r2SCAN+rVV10 gives a top Zr atom (originally bonded to 6 F) carrying 1 H (the surface has 1 F fewer) on β-ZrF₄(1̄11) surface (surface area of 1.80 nm² per cell) a Bader charge of the Zr atom of 2.81 e, an outward displacement of the Zr atom of -0.03 Å, a length of the Zr atom's shortest bond to the surface of 1.99 Å and a number of the Zr atom's remaining bonds to the surface of 4. r2SCAN+rVV10 gives a top Zr atom (originally bonded to 6 F; already out on the surface, 6.4 Å from its lattice site) carrying 1 PMe3 on fluorinated m-ZrO₂(1̄11) with 18.0 F/nm² (rebuilt surface, 1.33 nm² simulation cell) (remark: a state may be metastable; the surface has many rebuilt forms, and lower ones may exist; the surface is metastable, as it has a lower form) a Bader charge of the Zr atom of 2.74 e, a total Bader charge of the ligands of 0.26 e, an outward displacement of the Zr atom of -0.15 Å, a length of the Zr atom's shortest bond to the surface of 2.08 Å and a number of the Zr atom's remaining bonds to the surface of 3.